Calculated properties

With r2SCAN+D3(BJ)-ATM, we obtain for a neutral V_{Al} center in Al1 Cu5 P1 in P4/mmm, #123 (28-atom cell, from the pure elements) an E_form of 2.13 eV. With r²SCAN, we obtain for the (100) surface of Co2PtSi2 in P4/mbm (13.2 Å film) (remark: doubtful: a missing or small moment may come from starting with too little spin, or none) a mean nearest-neighbour distance of 2.342 Å, a film thickness (nucleus to nucleus) of 11.78 Å and a shortest interatomic distance of 2.259 Å. Calculations on neutral vanadium on the silicon site (next to 5 Si, 2 Ti and 3 V) in Si6 Ti2 V1 in C222, #21 (36-atom cell) with HSE yield a density of electronic states g(E) within roughly 0.4 eV on either side of the Fermi level of 0.299 states/eV per atom. With rVV10, we obtain for F2 Mn1 S6 in C2/m, #12 (remark: not the ground state) a magnetization M of 0.56 μ_B/atom. With LAK, we obtain for a neutral Cu_{Al} center (site 2 of 3) in Al5 Cu1 in P-6m2, #187 (24-atom cell, Cu-rich) (remark: doubtful: it includes the strain energy of another functional's geometry) an E_form of -0.11 eV. With LDA, we obtain for α-CaF2 a theoretical minimum vertical band gap of 7.183 eV. Experiment gives it a smallest direct gap of 11.7 eV (fluorite, single crystal, Γ15-Γ1 interband transition, above exciton peak, reflection spectra). With r²SCAN, we obtain for Se1 Te1 Y2 in P6_3/mmc, #194 a density of electronic states g(E) within roughly 0.2 eV on either side of the Fermi level of 0.293 states/eV per atom. With r2SCAN+D3(BJ)-ATM+SOC, we obtain for TaNbRu in Fmm2 a cell volume per atom of 16.4 A^3/atom. With PET-OMat-S (machine-learned potential), we obtain for Sc2Cu4Al5Ga in Cmmm a formation energy per atom of -0.33 eV per atom. With r2SCAN+rVV10, we obtain for Ni substituting for Pd (next to 4 Nb and 8 Pd) in ScNbPd6 in P4/mmm (1 in 24) a ΔE_sub of 0.42 eV. With r2SCAN+SOC, we obtain for a neutral Ag vacancy (site 2 of 3) in Ni6AuAg3In2 in P3m1 (36-atom cell, from the pure elements) an E_form of 1.22 eV. With HSE, we obtain for a (11-20)-oriented surface of Ca1 O1 S1 Zn1 in P6_3mc, #186 (7.5 Å film) an ionization potential (IP) of 5.97 eV.